Calculated properties

With DFT (r2SCAN), we obtain for the (10-10) surface plane of Au2Nb in P6/mmm, hexagonal (film thickness 16.0 Å) a surface energy per unit area of 2.1 J/m².